First-principles data

vdW-DF-cx predicts that ZrS2 [P-3m1] has a mean atomic volume of 21.9 A^3/atom.
PBEsol predicts that CdPb3SSe3 [R3m] (-2% equibiaxial strain in (0001)) has a strain perpendicular to the (0001) plane of 2.247 %.